{"compound": "Ti₆VRh₅", "space_group": "C2/m", "method": "HSE12s", "density of states N(E) averaged over approximately EF ± 0.4 eV [states/eV per atom]": 0.547}
{"compound": "Zr₂PdAl₃", "space_group": "R3̄m", "system": "zirconium-site tantalum, 1 out of 8", "method": "rVV10", "density of states N(E) averaged over approximately EF ± 0.4 eV [states/eV per atom]": 0.852}